interstitial Cl near the interface of HfO2/SiO2 on Si(001) (model 2), 1.7 Å into the amorphous SiO2 from interface 4, the lower (001) face of Si against SiO2, bonded to 1 Si at charge +1, bonded to 1 Hf + 1 Si at charge -1 by HSE06 (remark: one site in one model; shallow levels aren't counted; its rebonding leaves an atom further out short of a bond; its depth differs with its charge) -> stable charge state q for E_F = E_V (Si) 1 e, q at E_F = E_CBM of Si -1 e
N on Si's site with added H near the interface of nitrided SiO2 on Si(001), 2.6 Å from interface 1 on the Si side by HSE06 (remark: one site in one model; shallow levels aren't counted; the passivant doesn't stay bonded at the defect; includes a wider rearrangement of the stack) -> stable charge state q for E_F = E_V (Si) 1 e, q at E_F = E_CBM of Si -1 e
nitrogen vacancy with added oxygen near the interface between Si2N2O and (001) silicon, 0.2 Å from interface 1 on the Si side by r2SCAN (remark: one site in one model; shallow levels aren't counted) -> stable charge state q for E_F = E_V (Si) 1 e, q at E_F = E_CBM of Si 0.00 e